Hf7ZrO16 (No. 2), I incorporated on the Zr sublattice (I_{Zr}) by the study of a defect in HSE06 (with r²SCAN's lattice and size correction) → donor level below the CBM (HSE06) 2.60 eV, defect acceptor charge transition level (CTL) relative to EV from the HSE06 hybrid functional 3.02 eV, min(ET − EV, EC − ET) for the deepest defect level in HSE06 2.60 eV
Bi2W3O10(TeO3)2 (No. 15), Ta incorporated on the Te sublattice (Ta_{Te}) by the study of a defect in HSE06 (with r²SCAN's lattice and size correction) → donor level below the CBM (HSE06) 1.01 eV, defect acceptor charge transition level (CTL) relative to EV from the HSE06 hybrid functional 3.42 eV, min(ET − EV, EC − ET) for the deepest defect level in HSE06 1.01 eV